DFT results

Task: estimate the HSE06+BSE result for LiTlZrF₆ (#149) (biaxially strained by -3% in the (0001) plane).
Answer: binding energy of the lowest direct exciton 1.826 eV, energy of the lowest bright exciton 4.986 eV and refractive index at 589 nm with excitons 1.712

Task: estimate the HSE06+BSE result for HfZrO₄ (HZO) (#119) (biaxially strained by +1.5% in the (001) plane).
Answer: binding energy of the lowest direct exciton 0.570 eV, energy of the lowest bright exciton 5.217 eV and refractive index at 589 nm with excitons 2.119

Task: estimate the HSE06+BSE result for LiYLuF7 (Amm2) (remark: doubtful).
Answer: binding energy of the lowest direct exciton 3.549 eV, energy of the lowest bright exciton 5.108 eV and refractive index at 589 nm with excitons 1.513

Q: What does HSE06+BSE give for HfO2 (P42/nmc) (+4.5% uniaxial strain along [001], other dimensions held)?
A: The binding energy of the lowest direct exciton is 0.422 eV and the refractive index at 589 nm with excitons is 2.233.
In experiments on unstrained HfO2 (phase not stated), the refractive index is 2.08 (at 600 nm, 298 K).

Task: estimate the HSE06+BSE result for RbCdYBr₅Cl (#1) (uniaxial strain ε = +1% along [001]).
Answer: binding energy of the lowest direct exciton 0.987 eV, energy of the lowest bright exciton 3.683 eV and refractive index at 589 nm with excitons 1.943

Task: estimate the HSE06+BSE result for BN (boron nitride) (#187) (pressurized to 1.5 GPa).
Answer: binding energy of the lowest direct exciton 0.582 eV, energy of the lowest bright exciton 5.137 eV and refractive index at 589 nm with excitons 2.210
As measured, BN (hexagonal, P63/mmc) at ambient pressure has an exciton binding energy of 130 meV. As measured, BN (zincblende, F-43m) at ambient pressure has a refractive index of 2.117 (nominally at 540-590 nm).

Task: estimate the HSE06+BSE result for RbH (rubidium hydride) (#194) (lattice fixed to that of CsH).
Answer: binding energy of the lowest direct exciton 1.078 eV, energy of the lowest bright exciton 2.798 eV and refractive index at 589 nm with excitons 2.150

Task: estimate the HSE06+BSE result for MgCa₂F₆ (#162) (uniaxial strain ε = -3% along [0001]).
Answer: binding energy of the lowest direct exciton 1.506 eV, energy of the lowest bright exciton 7.460 eV and refractive index at 589 nm with excitons 1.515

Q: What does HSE06+BSE give for SBr (#41) (pressurized to 2 GPa)?
A: The binding energy of the lowest direct exciton is 0.895 eV and the energy of the lowest bright exciton is 2.405 eV.

Q: What does HSE06+BSE give for RbY2InS4 (P-6m2)?
A: The binding energy of the lowest direct exciton is 0.361 eV, the energy of the lowest bright exciton is 2.658 eV and the refractive index at 589 nm with excitons is 2.832.

Task: estimate the HSE06+BSE result for AgBC₄N₄ (silver tetracyanoborate) (#215) (uniaxial strain ε = +1.5% along [111]).
Answer: binding energy of the lowest direct exciton 1.869 eV, energy of the lowest bright exciton 4.293 eV and refractive index at 589 nm with excitons 1.678

Q: What does HSE06+BSE give for Si2CN4 (Aea2) (+1% biaxial strain in the (001) plane)?
A: The binding energy of the lowest direct exciton is 1.441 eV and the refractive index at 589 nm with excitons is 1.881.

Q: What does HSE06+BSE give for SnSiO₄ (#82)?
A: The binding energy of the lowest direct exciton is 1.671 eV, the energy of the lowest bright exciton is 4.032 eV and the refractive index at 589 nm with excitons is 1.643.

Task: estimate the G0W0+BSE result for MnC₂N₂SeS (#8) (remark: not the ground state).
Answer: binding energy of the lowest direct exciton 0.744 eV, energy of the lowest bright exciton 4.886 eV and refractive index at 589 nm with excitons 1.980

Task: estimate the HSE06+BSE result for CsKH₂Cl₄ (#97).
Answer: binding energy of the lowest direct exciton 1.025 eV, energy of the lowest bright exciton 5.504 eV and refractive index at 589 nm with excitons 1.746

Task: estimate the HSE06+BSE result for InBr₂Cl (#1).
Answer: binding energy of the lowest direct exciton 0.973 eV, energy of the lowest bright exciton 3.306 eV and refractive index at 589 nm with excitons 2.151